Simulation summary

formula, symmetry, case, method, remark, result
SiHCH2CHCH2* decomposition to CH2CHCH2* + SiH* on an Si-terminated IrSi(011) slab with axes labelled so that b < a < c, -, -, optB88-vdW//rev-vdW-DF2, the same calculation in rev-vdW-DF2 missed its lab check, activation barrier from the adsorbed reactant 0.53 eV
wurtzite beryllium oxide, -, "N-for-O substitution (N_{O}), charge state -1, free-carrier scattering neglected, directionally averaged", r²SCAN + T-matrix and Boltzmann transport, this method missed its lab check on dopants that give free carriers; the defect's scattering is probably a little low; the change in the bonds probably reaches beyond the atoms calculated, lattice thermal conductivity at 300 K (1e17 defects/cm³) 354 W/(m K); lattice thermal conductivity at 300 K (1e18 defects/cm³) 353 W/(m K); lattice thermal conductivity at 300 K (1e19 defects/cm³) 346 W/(m K); lattice thermal conductivity at 300 K (1e20 defects/cm³) 298 W/(m K); lattice thermal conductivity at 300 K (1e21 defects/cm³) 177 W/(m K)
"tetragonal (P42/nmc) phase of Hf0.5Zr0.5O2 doped with Mg on 3.12% of cation sites, with 1.56% of the O sites vacant for charge compensation", -, "epitaxial constraint: polar phase (111), biaxial strain -1%, orientation of lowest energy for this phase, 1 SQS, Zr16Hf15MgO63", LDA, "the same calculation in r2SCAN+rVV10 missed its lab check; the tetragonal cell is distorted, and is tetragonal only on average", energy relative to the polar Pca21 film 21.0 meV per formula unit
elementary step CO2* + * → CO* + O* on Ir(211), -, -, non-spin-polarized r²SCAN+rVV10//rev-vdW-DF2, the same calculation in rev-vdW-DF2 missed its lab check; these minima needn't be the lowest, forward barrier from the local minimum just before the transition state 0.110 eV; reverse barrier from the local minimum just after the transition state 1.298 eV
F atom adsorbed on H-terminated Ru(0001) (one H per fcc hollow), -, areal density of adsorbates: 0.99 nm⁻², RPA@PBEsol//r²SCAN+rVV10, "not checked against measurements; at best metastable, as a reacted form is lower in r2SCAN+rVV10", adsorption energy (negative if bound) -2.09 eV
"magnesium- and titanium-codoped wurtzite AlN, with 8.33% and 8.33% of cation sites occupied, respectively", -, "single-domain (0001) epitaxial film, -1% biaxial strain, alloy modeled by one Al40Mg4Ti4N48 SQS", r²SCAN+rVV10, this method missed its lab check, "piezoelectric constant d33,f of a clamped film (along its normal) 4.69 pm/V"
gaseous NbO(OH)2⁺, -, "singlet, cation of: dihydroxooxoniobium", ωB97X-D3(BJ), -, Hirshfeld charge on the Nb atom 1.38 e; Hirshfeld charge on the lone O on the central Nb -0.28 e; Hirshfeld charge on each hydroxo ligand -0.05 e
PbTaSe2, "P-6m2, no. 187", crystal structure from r2SCAN, r2SCAN, the lattice has imaginary phonons at 295 K in one or more functionals, mean Fermi velocity 7.72 ×10⁵ m/s
amorphous InGaZnO4 of low density (5.24 g/cm³), -, "In atom (bonded to 5 O at 2.09 to 2.25 Å), defect-free, quenched sample 2", HSE06 on r²SCAN geometries, "such values missed their lab check, which had only other elements; a learned potential made the glass", quadrupole coupling C_Q of ¹¹⁵In 256 MHz
Al(CH2CHCH2)I2 on the mixed aluminum/cobalt-terminated CoAl (110) surface, -, -, detailed balance with unit sticking on RPBE//rev-vdW-DF2, "the same calculation in rev-vdW-DF2 missed its lab check on binding energies; an adsorbate has partly split; close to its periodic image, so may depend on the cell's size; some starts fell apart, so it may be short-lived", log10 of the desorption rate constant in s⁻¹ (200 °C) 4.1; log10 of the desorption rate constant in s⁻¹ (300 °C) 6.9; log10 of the desorption rate constant in s⁻¹ (400 °C) 8.7
elementary step MoBr2* + * → MoBr* + Br* on Mo(110), -, -, rev-vdW-DF2, "this method missed its lab check; the barrier may be too low, as DFT didn't follow the whole path", activation barrier from the adsorbed reactant 0.23 eV
NH2-functionalized α-cristobalite SiO2(101) (4.9 groups/nm²), -, "N atom (in C9H24HfN3; bonded to 2 C and Hf; one of 2 alike) of the adsorbed product of the step N-H* + Hf(NEtMe)4 → N-Hf(NEtMe)3* + HNEtMe, adsorbed at an areal density of 0.61/nm²", PBEsol ΔSCF on r²SCAN+rVV10 geometries, "not checked against measurements; one of several forms of this termination; the surface is metastable, as it has a lower form; the product may have lower forms", core-level N 1s binding-energy shift (relative to N bonded to 2 C and Hf in gaseous Hf(NEtMe)4) -1.07 eV
polar o-ZrO2 with 6.25% of the cations replaced by Ge, -, "film orientation (111), -1% biaxial strain, Zr30Ge2O64 simulation cell, one quasi-random structure", r²SCAN+rVV10, not checked against measurements, lattice constant a 5.283 Å; lattice constant b 5.017 Å; lattice constant c 5.047 Å
gas-phase dissociative ionization e⁻ + Cu(acac)(PF3) → Cu(PF3)⁺ + acac + 2 e⁻, -, acac: acetylacetonato, PBE0-D3(BJ)//ωB97X-D3(BJ), not checked against measurements, thermochemical threshold energy at 0 K 10.88 eV
zinc-blende SiC, -, "Mn substitutional on C, charge state +1, 2 unpaired electrons, off-site Mn resembling a vacancy-interstitial pair, free-carrier scattering neglected, defect concentration 1 × 10²⁰ cm⁻³", r²SCAN + T-matrix and Boltzmann transport, this method missed its lab check on dopants that give free carriers; the defect's scattering is probably a little low; leaves out scattering by the defect's spin or reorientation, mean phonon-defect scattering rate from the force-constant change alone (2 THz) 0.26 ns⁻¹; mean phonon-defect scattering rate from the force-constant change alone (3 THz) 1.5 ns⁻¹; mean phonon-defect scattering rate from the force-constant change alone (4 THz) 6.0 ns⁻¹; mean phonon-defect scattering rate from the force-constant change alone (6 THz) 69 ns⁻¹; mean phonon-defect scattering rate from the force-constant change alone (8 THz) 220 ns⁻¹; mean phonon-defect scattering rate from the force-constant change alone (12 THz) 140 ns⁻¹
non-crystalline Si3N4 with 4.3 surface NH2 and 4.3 surface NH per square nanometer, -, "reaction N-H* + MoO2Cl2 → N-MoO2Cl* + HCl at a full inhibitor layer of acetic acid (bound by AcOH + NH2* → C2H3O2* + NH3; 4.3 per nm²), less one molecule per cell,, 1.16 nm² supercell, gas pressure 10 Pa", transition-state theory on HSE06-D3(BJ)//r²SCAN+rVV10, not checked against measurements; its edge-sharing tetrahedra may be unusually reactive; one patch of a glass that a learned potential made; the slab has a lower form; with estimated vibrations, Arrhenius activation energy of the reaction from the adsorbed state (400 °C) 1.18 eV; log10 of the rate constant of the reaction from the adsorbed state in s⁻¹ (400 °C) 4.4; log10 of the reverse rate constant in s⁻¹ (400 °C) 10.0; Arrhenius activation energy of desorption of the gaseous product (400 °C) 0.37 eV; log10 of the rate constant of desorption of the gaseous product in s⁻¹ (400 °C) 12.7; log10 of the reaction probability per collision (400 °C) -2.8